DFT results

| crystal | system | functional | remark | result |
|---|---|---|---|---|
| interstitial F in amorphous InGaZnO4 of low density (5.24 g/cm³) | mean over sites | HISS | a learned potential made the glass; not checked against measurements; a lower hop is often missed; one hop doesn't show how mobile it is | minimum migration barrier for a single F hop in the -1 charge state 1.00 eV |
| O interstitial in amorphous In-Ga-Zn-O (In:Ga:Zn = 3:1:2) | avg. over sites | HSE06 (relaxed in HSE06) | a learned potential made the glass; not checked against measurements; it may sooner change its charge at most sites; a lower hop is often missed | lowest single-hop barrier (charge 0, the O-O bond passes to another pair of O) 1.39 eV |
| H_i defect in amorphous In-Y oxide, cation ratio In:Y = 5:1 | avg. over sites | HSE06 | a learned potential made the glass; not checked against measurements; in r2SCAN it would probably ionise first at some sites | ΔE‡ of the lowest-barrier H hop among metals, defect charge -1 0.80 eV |
| an O vacancy holding one H in amorphous In-Nb oxide (In:Nb = 5:1) | mean over sites | r2SCAN | a learned potential made the glass; not checked against measurements | Ea,min of the single hop from H on metal to hydroxyl, q = +1 1.29 eV; ΔE‡ of the lowest-barrier H hop among metals, defect charge +1 1.42 eV |
| H_i defect in amorphous In-Si oxide, cation ratio In:Si = 14:1 | avg. over sites | r2SCAN | a learned potential made the glass; not checked against measurements | lowest single-hop oxygen-to-oxygen proton migration barrier, charge +1 0.59 eV |
| an O vacancy holding two H in amorphous In-Ga-Zn oxide (In:Ga:Zn = 1:3:6) | mean over sites | DD-PBE0 | a learned potential made the glass; not checked against measurements; a larger cell would probably lower r2SCAN's barrier at some sites | lowest single-step Ea (2 M–H → H2, q = 0) 1.29 eV |
| oxygen vacancy (V_O) in amorphous indium tungsten zinc oxide with In:W:Zn = 3:1:2 | avg. over sites | HISS | a learned potential made the glass; not checked against measurements; in r2SCAN it would probably ionise first at most sites; a larger cell would probably lower r2SCAN's barrier at some sites | Ea,min (single vacancy hop, q = 0) 1.44 eV |
| oxygen vacancy in amorphous In–Sn–O (In:Sn = 5:1) | O coordination 3 In + 1 Sn, mean of 4 sites | HSE06 | a learned potential made the glass; not checked against measurements | Ea,min (single vacancy hop, q = +2) 0.56 eV |
| O-site F in amorphous In-Ga mixed oxide ([In]:[Ga] = 1:1) | mean over 6 sites with 1 In + 1 Ga around the defect's anion | HSE06 | a learned potential made the glass; not checked against measurements; a lower hop is often missed; one hop doesn't show how mobile it is | minimum migration barrier for a single F hop in the +1 charge state 1.53 eV |
| interstitial N2 in a-InGaZnO with In:Ga:Zn = 3:2:1 | averaged over sites lining the voids | HISS | a learned potential made the glass; not checked against measurements; a lower hop is often missed; one hop doesn't show how mobile it is | lowest single-hop diffusion barrier for N2 (q = 0) 1.65 eV |
| an O vacancy holding one H in amorphous Ga-Zn oxide (Ga:Zn = 1:5) | mean over 5 sites with 1 Ga + 3 Zn around the site | HSE06 | a learned potential made the glass; not checked against measurements | Ea,min of the single hop from H on metal to hydroxyl, q = +1 1.36 eV |
| interstitial H in amorphous Sn-Zn oxide (Sn:Zn = 1:2) | mean over sites | DD-PBE0 | a learned potential made the glass; not checked against measurements | lowest single-hop oxygen-to-oxygen proton migration barrier, charge +1 0.64 eV |